DFT results

Formula & Space group & Case & Functional & Energy relative to the unstrained cell [meV/atom] & Mean in-plane stress, positive in tension [GPa] \\
\hline
Mg5ZnO6 & P-6m2 & +2% biaxial strain in the (11-20) plane, other dimensions held & r²SCAN & 7.849 & 5.931 \\